Li2Mg3As2Te [P4/mmm]
functional: DFT-PBE
density ρ: 3.667 g/cm³
mean nearest-neighbour (NN) spacing: 2.796 angstrom
unit-cell edge length a: 4.009 angstrom
lattice parameter c: 10.26 angstrom
mean bond length between the Te site and its 6 nearest neighbours: 2.823 angstrom

ordered Si0.5Sn0.5 [R3m, No. 160]
functional: MACE-MPA-0 (machine-learned potential)
mean atomic volume: 27 Å³/atom

MnNi2Si [P42/mmc, No. 131]
functional: DFT (LDA)
remark: not the ground state
near-E_F spin polarization: -30.66 %
maximum local spin moment: 3.168 μB

Ag4Br5Na [C2/m, No. 12]
functional: GFN1-xTB (tight binding)
remark: doubtful
hole conductivity effective mass (directional harmonic mean): 1.065 m_e

AlB7N8 [Imm2]
functional: PBE+D3(BJ)
mean atomic volume: 9 Å³/atom

ordered Sc0.5Ga0.5N [P3m1, No. 156]
functional: DFT-PBE
incompressibility: 146 GPa

ordered Sn0.75Ge0.25O2 [C2/m, No. 12]
functional: DFT-PBEsol
formation enthalpy: -1.7 eV per atom

AlGa5N6 [Cm, No. 8]
functional: PET-OMAD-S (machine-learned potential)
mean atomic volume: 11 Å³/atom

AsClGaIn [R3m, No. 160]
functional: optB88-vdW
CBM effective mass: 0.55 m_e

CsPbIClBr [Pmmm], +1.5% shear strain between [010] and [100]
functional: HSE06@PBE
theoretical bandgap energy: 1.9 eV

C2SiZr [P63mc, No. 186]
functional: DFT-PBE
hole conductivity effective mass (directional harmonic mean): 0.219 m_e

Ag5NiSn2 [Pmm2, No. 25], uniaxially strained by +1% along [100]
functional: PET-OMat-S (machine-learned potential)
mean atomic volume: 18 Å³/atom